Simulation summary

## F_i in a-In-Ga-Zn-O (In:Ga:Zn = 10:1:1), charge -1, as a fluoride ion, with F bonded to In at 2.04 Å, In at 2.08 Å
r²SCAN results
remark: a learned potential made the glass
ω_max of the defect (harmonic, host fixed): 525 cm⁻¹
q_Bader of that F: -0.78 e

## substitutional nitrogen impurity (N_O) in an amorphous oxide of Ga and Zn in the atomic ratio 5:1, charge -1, as a nitride ion, with N bonded to Ga at 1.83 Å, Ga at 1.85 Å, Ga at 1.92 Å
r²SCAN results
remark: a learned potential made the glass
ω_max of the defect (harmonic, host fixed): 785 cm⁻¹
q_Bader of that N: -1.61 e